Simulation summary

Ba3O5V (P4/ncc) / r2SCAN+U / formation enthalpy: -2.9 eV per atom
MoTe2 (P-6m2), T/K = 300 / r2SCAN+rVV10 / median heat-carrier speed in the most thermally conductive direction: 1.9 km s⁻¹ / median phonon lifetime (heat-carrying modes, κ_max direction): 36 ps